DFT results

When a niobium-for-hafnium substitution (Nb(Hf)) in monoclinic Hf3SnO8 (hafnium tin oxide) (P2) (Wyckoff position 1a at (0, 0, 0), chemical potentials most favourable to the defect) is calculated with r²SCAN with HSE06 band edges (remark: further charges may be stable), the ΔEf(q = +1) with the Fermi energy at the VBM is -3.41 eV and the ΔEf(q = 0) with the Fermi energy at the VBM is 0.93 eV.
We ran DFT (r2SCAN) on Zr2Fe7 (C2/m) and found that its E is 165 GPa.
When the 197Au Mössbauer effect in tetragonal intermetallic La2Pd4AuAl3 (P-4m2) is calculated with DFT (r2SCAN), the quadrupole splitting ΔEQ of Au is 0.69 mm/s, the electric field gradient Vzz at Au is 6.47 ×10²¹ V/m² and the η of the EFG at Au is 0.00.
We ran DFT (r2SCAN) on Hg(HF2)2 (Fddd) and found that its electric field gradient Vzz at Hg is 4.27 ×10²¹ V/m², its η of the EFG at Hg is 0.06, its size of the Hg NMR quadrupolar coupling CQ is 39.9 MHz and its highest-frequency Hg NQR line is 20.0 MHz.